crystalline Zr₃MoN₄/a-Al₂O₃ interface, with 4.5 interfacial O atoms per nm² | r2SCAN (remark: a learned potential made the glass) | vacuum WF of the gate electrode with the dielectric removed: 5.032 eV
IrW on amorphous HfO2 | r2SCAN (remark: a learned potential made the glass) | vacuum WF of the gate electrode with the dielectric removed: 4.549 eV | work of separation W_sep without relaxation: 3.048 J m⁻²
crystalline W3TaC4 on amorphous HfO2 with 7 O/nm² between them | r2SCAN (remark: a learned potential made the glass) | vacuum WF of the gate electrode with the dielectric removed: 5.515 eV
crystalline Zr3W on amorphous HfO2 with 4.5 O/nm² between them | r2SCAN (remark: a learned potential made the glass) | vacuum WF of the gate electrode with the dielectric removed: 3.803 eV | work of separation W_sep without relaxation: 3.552 J m⁻²
LaTi/a-HfSiO₄ interface | r2SCAN (remark: a learned potential made the glass) | vacuum WF of the gate electrode with the dielectric removed: 2.675 eV | work of separation W_sep without relaxation: 2.864 J m⁻²
crystalline Zr₃WN₄/a-HfO₂ interface, with 4.5 interfacial O atoms per nm² | r2SCAN (remark: a learned potential made the glass) | vacuum WF of the gate electrode with the dielectric removed: 5.269 eV
largely disordered Re₃Ca/a-Al₂O₃ interface, with 4.5 interfacial O atoms per nm² | r2SCAN (remark: a learned potential made the glass) | vacuum WF of the gate electrode with the dielectric removed: 2.769 eV
crystalline Ti3WN4 on amorphous ZrO2 with 7 O/nm² between them | r2SCAN (remark: a learned potential made the glass) | vacuum WF of the gate electrode with the dielectric removed: 6.163 eV
crystalline Tc/a-Al₂O₃ interface, with 2 interfacial O atoms per nm² | r2SCAN (remark: a learned potential made the glass) | vacuum WF of the gate electrode with the dielectric removed: 5.084 eV | work of separation W_sep without relaxation: 2.148 J m⁻²
NiRe/a-HfSiO₄ interface | r2SCAN (remark: a learned potential made the glass) | vacuum WF of the gate electrode with the dielectric removed: 4.366 eV | work of separation W_sep without relaxation: 1.177 J m⁻²
crystalline Pt3Ni on amorphous HfSiO4 | r2SCAN (remark: a learned potential made the glass) | vacuum WF of the gate electrode with the dielectric removed: 5.579 eV | work of separation W_sep without relaxation: 0.809 J m⁻²
largely disordered BeTl/a-Al₂O₃ interface, with 7 interfacial O atoms per nm² | r2SCAN (remark: a learned potential made the glass) | vacuum WF of the gate electrode with the dielectric removed: 4.308 eV
largely disordered CdMg/a-ZrO₂ interface, with 7 interfacial O atoms per nm² | r2SCAN (remark: a learned potential made the glass) | vacuum WF of the gate electrode with the dielectric removed: 4.400 eV
Re3Ru on amorphous Al2O3 | r2SCAN (remark: a learned potential made the glass) | vacuum WF of the gate electrode with the dielectric removed: 4.444 eV | work of separation W_sep without relaxation: 1.946 J m⁻²
crystalline WAlN₂/a-HfSiO₄ interface, with 4.5 interfacial O atoms per nm² | r2SCAN (remark: a learned potential made the glass) | vacuum WF of the gate electrode with the dielectric removed: 5.425 eV
largely disordered Y₃Nb/a-ZrO₂ interface | r2SCAN (remark: a learned potential made the glass) | vacuum WF of the gate electrode with the dielectric removed: 2.962 eV | work of separation W_sep without relaxation: 4.734 J m⁻²
largely disordered LaRu/a-HfO₂ interface, with 7 interfacial O atoms per nm² | r2SCAN (remark: a learned potential made the glass) | vacuum WF of the gate electrode with the dielectric removed: 2.718 eV
crystalline WN on amorphous HfO2 with 4.5 O/nm² between them | r2SCAN (remark: a learned potential made the glass) | vacuum WF of the gate electrode with the dielectric removed: 5.927 eV
crystalline PtW on amorphous Al2O3 with 2 O/nm² between them | r2SCAN (remark: a learned potential made the glass) | vacuum WF of the gate electrode with the dielectric removed: 5.469 eV | work of separation W_sep without relaxation: 2.181 J m⁻²
crystalline VN/a-Al₂O₃ interface | r2SCAN (remark: a learned potential made the glass) | vacuum WF of the gate electrode with the dielectric removed: 3.451 eV | work of separation W_sep without relaxation: 1.320 J m⁻²
largely disordered NiTa on amorphous HfO2 with 4.5 O/nm² between them | r2SCAN (remark: a learned potential made the glass) | vacuum WF of the gate electrode with the dielectric removed: 4.740 eV
Ir₃Co/a-HfO₂ interface | r2SCAN (remark: a learned potential made the glass) | vacuum WF of the gate electrode with the dielectric removed: 4.988 eV | work of separation W_sep without relaxation: 1.985 J m⁻²
largely disordered TlZn/a-ZrO₂ interface, with 7 interfacial O atoms per nm² | r2SCAN (remark: a learned potential made the glass) | vacuum WF of the gate electrode with the dielectric removed: 5.128 eV
Sr₃Ti/a-ZrO₂ interface | r2SCAN (remark: a learned potential made the glass) | vacuum WF of the gate electrode with the dielectric removed: 2.777 eV